DFT results

PET-OMAD-S (machine-learned potential) gives V_As× in LaPtAs [P6₃/mmc, No. 194] (pure-element reservoirs, 36-atom supercell) an E_form of 2.75 eV.
HSE06 predicts that the (100) surface of YNi2Al2 [I4/mmm] (6.0 Å film) has an electron work function of 3.85 eV.
HSEsol predicts that a (100)-oriented SrNiGe₂ surface [Cmmm, No. 65] (10.3-Å-thick slab) has an electronic DOS in a window of about ±0.2 eV centered on the Fermi energy of 0.367 states/eV per atom.
LAK gives Sb_Ge in ordered Si₀.₅Ge₀.₅ [Pnnm, No. 58] (sublattice concentration 1/16) a calculated largest energy gap near the Fermi level of 1.107 eV and a calculated E_gap (HOMO-LUMO) of 0.000 eV. Experiment gives Si0.5Ge0.5 (alloy, amorphous) an optical gap of 1.43 eV (film, hydrogenated a-Si,Ge:H, about 50 at.% Ge, magnetron sputtered, Tauc plot).
GGA-PBEsol gives Na₃LiTi₄Ir₄Sn₄ [P-43m, No. 215] an average volume per atom of 16.2 Å³ per atom.
HSEsol gives a (100)-oriented TiTa₈ surface [I4/mmm, No. 139] (9.8-Å-thick slab) an electronic DOS in a window of about ±0.2 eV centered on the Fermi energy of 0.677 states/eV per atom.
GGA-PBEsol gives a (110)-oriented Ca₂PdIn surface [P4/mmm, No. 123] (5.0-Å-thick slab) a γ_surf of 0.66 J/m².
rMS-RPBEl predicts that Ga_Ge× in CaRh₃GaGe [P-6m2, No. 187] (36-site supercell) has an electronic DOS in a window of about ±0.4 eV centered on the Fermi energy of 0.477 states/eV per atom.
B1WC predicts that Rb2AgAuH6 [I4/mmm] has a calculated largest energy gap near the Fermi level of 2.976 eV and a calculated E_gap (HOMO-LUMO) of 2.976 eV.
SG4 gives Li_Zn in Ni₂ZnAl₂ [P4/mbm, No. 127] (dopant: Li, 12.5%) an electronic DOS in a window of about ±0.4 eV centered on the Fermi energy of 0.283 states/eV per atom.
AM05 predicts that Sn_Ga (10-fold site) in ScIr₂Ga₄ [R-3m, No. 166] (sublattice concentration 1/16) has an electronic DOS in a window of about ±0.4 eV centered on the Fermi energy of 0.445 states/eV per atom.
GGA-PBEsol predicts that Ti4V2Co5Ir [Cm] has an average volume per atom of 12.8 Å³ per atom.
HSE06 predicts that a (11-20)-oriented ordered Rb₂S₀.₅Se₀.₅ surface [R-3m, No. 166] (8.3-Å-thick slab) has a calculated smallest valence-to-conduction band gap at the same k-point of 2.231 eV.
GGA-PBEsol gives Rh3Cu [P-6m2] an average volume per atom of 13.1 Å³ per atom.
HSE06 gives a (010)-oriented Ba₂SbSnP surface [P2₁/m, No. 11] (6.9-Å-thick slab) an ionization potential (IP) of 3.70 eV.
r²SCAN predicts that Pd_Nb× (site 1 of 2) in Ti₄Nb₃Pd [Pmmm, No. 47] (pure-element reservoirs, 32-atom supercell) has an E_form of -1.59 eV.